Computed values

1. near-interface Ga dangling bond (three N neighbours) with an extra F, Si3N4 on polar-face GaN, 0.6 Å into the GaN from its (0001) gallium-face interface with Si3N4 (interface 1): hybrid DFT (HSE06) (remark: one site in one model; the site was built around H, so may be tight; a lower structure may be missing; not checked against measurements) binding energy (positive if bound) relative to interstitial F 4.9 Å into the GaN (Fermi level at the VBM of GaN) 2.17 eV, binding energy (positive if bound) relative to interstitial F 4.9 Å into the GaN (Fermi level at mid-gap of GaN) 4.38 eV, binding energy (positive if bound) relative to interstitial F 4.9 Å into the GaN (Fermi level at the CBM of GaN) 3.63 eV